Within transition-state theory on rev-vdW-DF2//r²SCAN+rVV10, the reaction MoO2Cl2 → MoO2Cl* + Cl* at a full inhibitor layer of butanethiol (bound by BuSH → C4H9S* + ½ H2; 5.6 per nm²) on Cu (110), bare (1.08 nm² surface unit cell, gas-phase pressure of 10 Pa) (remark: not checked against measurements; from a constrained structure, not a true saddle; the inhibitors move aside, over an unknown barrier; the top may be a constrained point on the way into the layer; with estimated vibrations) is found to have an Arrhenius activation energy referenced to the adsorbed state at 400 °C of 2.22 eV, a log10 of the surface reaction rate constant relative to the adsorbed state, k in s⁻¹, T = 400 °C of -4.4, a log10 of the rate constant of the reverse reaction in s⁻¹ at 400 °C of -0.9 and a log₁₀ of the forward reaction rate per surface site (s⁻¹) at 400 °C, back reaction ignored of -14.9.
Within transition-state theory on r²SCAN+rVV10, the reaction MoOF3* + H2 → MoHOF2* + HF on hydroxylated monoclinic ZrO2 (-111) surface, 4.5 bridging OH/nm², with the reaction product of O-H* + MoOF4 → O-MoOF3* + HF (1.33 nm² surface unit cell, gas-phase pressure of 10 Pa) (remark: not checked against measurements; includes a rearrangement of the surface; the saddle may be that of another motion) is found to have an Arrhenius activation energy referenced to the adsorbed state at 250 °C of 1.38 eV, a log10 of the pre-exponential factor for the reaction from the adsorbed state in s⁻¹ at 250 °C of 12.3 and a log10 of the surface reaction rate constant relative to the adsorbed state, k in s⁻¹, T = 250 °C of -1.0.
Within transition-state theory on ωB97M-V//r²SCAN+rVV10, the reaction [C2H5O]* + MoO2Cl2 → Cl* + [C2H5O]MoO2Cl at a full inhibitor layer of ethanol (bound by EtOH + OH* → C2H5O* + H2O; 3.4 per nm²) on amorphous MoO3 with 4.1 × 10¹⁴ OH/cm² (model of Mo native oxide) (1.46 nm² surface unit cell, gas-phase pressure of 10 Pa) (remark: not checked against measurements; a structure isn't fully relaxed; from a constrained structure, not a true saddle; one patch of a glass that a learned potential made; with estimated vibrations) is found to have an Arrhenius activation energy referenced to the adsorbed state at 400 °C of 0.42 eV, a log10 of the surface reaction rate constant relative to the adsorbed state, k in s⁻¹, T = 400 °C of 10.1, a log10 of the rate constant of the reverse reaction in s⁻¹ at 400 °C of 11.3 and a log10 of the fraction of impinging molecules that react at 400 °C of -2.7.
Within transition-state theory on optB88-vdW//r²SCAN+rVV10, the reaction O-H* + Ru(EtCp)2 → O-Ru(EtCp)* + EtCpH (Ru(EtCp)2 = bis(ethylcyclopentadienyl)ruthenium) at a full inhibitor layer of (tert-butyl)(dimethylamino)dimethylsilane (bound by SiMe2(tBu)(NMe2) + H* → SiC6H15* + C2H7N; 2.1 per nm²), less one molecule per cell, on amorphous SiO2 film surface with an areal OH density of 4.1/nm² (1.45 nm² surface unit cell, gas-phase pressure of 10 Pa) (remark: not checked against measurements; a higher saddle may lie on the way; an unconfirmed saddle; one patch of a glass that a learned potential made; the slab has a lower form; with estimated vibrations) is found to have an Arrhenius activation energy referenced to the adsorbed state at 250 °C of 2.37 eV, a log10 of the surface reaction rate constant relative to the adsorbed state, k in s⁻¹, T = 250 °C of -11.8, a log10 of the rate constant of the reverse reaction in s⁻¹ at 250 °C of 8.4 and a log10 of the fraction of impinging molecules that react at 250 °C of -19.1.
Within transition-state theory on rev-vdW-DF2//r²SCAN+rVV10, the reaction [C2H4S2]H* + Ru(EtCp)2 → [C2H4S2]Ru(EtCp)* + EtCpH (Ru(EtCp)2 = bis(ethylcyclopentadienyl)ruthenium) at a full inhibitor layer of 1,2-ethanedithiol (bound by ethanedithiol + NH2* → C2H5S2* + NH3; 3.4 per nm²) on amorphous Si3N4 with 4.3 NH2 and 4.3 NH per 100 Å² of surface (1.16 nm² surface unit cell, gas-phase pressure of 10 Pa) (remark: not checked against measurements; crowded by its periodic images; its edge-sharing tetrahedra may be unusually reactive; one patch of a glass that a learned potential made; the reference layer relaxed to a lower form; the slab has a lower form; with estimated vibrations) is found to have an Arrhenius activation energy referenced to the adsorbed state at 250 °C of 1.54 eV and a log10 of the surface reaction rate constant relative to the adsorbed state, k in s⁻¹, T = 250 °C of -1.2.
Within transition-state theory on rev-vdW-DF2//r²SCAN+rVV10, the reaction WF5* + H2 → WHF4* + HF on TiN(111) with a full layer of O in the places of the next N, and H on one O in three, carrying the product of O-H* + WF6 → O-WF5* + HF (0.93 nm² surface unit cell, gas-phase pressure of 10 Pa) (remark: not checked against measurements) is found to have an Arrhenius activation energy referenced to the adsorbed state at 250 °C of 1.92 eV, a log10 of the surface reaction rate constant relative to the adsorbed state, k in s⁻¹, T = 250 °C of -8.7, a log10 of the rate constant of the reverse reaction in s⁻¹ at 250 °C of 6.0 and a log10 of the fraction of impinging molecules that react at 250 °C of -21.0.
Within transition-state theory on rev-vdW-DF2//r²SCAN+rVV10, the reaction Ru(EtCp)2 → C14H17Ru* + H* (by C-H scission; Ru(EtCp)2 = bis(ethylcyclopentadienyl)ruthenium) at a full inhibitor layer of imidazole (bound by imidazole → C3H3N2* + ½ H2; 4.4 per nm²) on Ru (0001), bare (1.57 nm² surface unit cell, gas-phase pressure of 10 Pa) (remark: not checked against measurements; the inhibitors move aside, over an unknown barrier; the top may be a constrained point on the way into the layer; with estimated vibrations) is found to have an Arrhenius activation energy referenced to the adsorbed state at 250 °C of 1.71 eV, a log10 of the surface reaction rate constant relative to the adsorbed state, k in s⁻¹, T = 250 °C of -3.6, a log10 of the rate constant of the reverse reaction in s⁻¹ at 250 °C of 9.2 and a log10 of the fraction of impinging molecules that react at 250 °C of -17.3.
Within transition-state theory on r²SCAN+rVV10, the reaction MoO2Cl2 → MoO2Cl* + Cl* on Co(0001), with a full layer of H in fcc hollows (0.84 nm² cell, gas at 10 Pa) (remark: this method missed its lab check on sticking probabilities; an unconfirmed saddle; another reaction may be faster; with estimated vibrations) is found to have an Arrhenius activation energy referenced to the adsorbed state at 250 °C of 1.30 eV, a log10 of the pre-exponential factor for the reaction from the adsorbed state in s⁻¹ at 250 °C of 13.0, a log10 of the surface reaction rate constant relative to the adsorbed state, k in s⁻¹, T = 250 °C of 0.4, a log10 of the rate constant of the reverse reaction in s⁻¹ at 250 °C of 12.2 and a log₁₀ of the forward reaction rate per surface site (s⁻¹) at 250 °C, back reaction ignored of -8.2.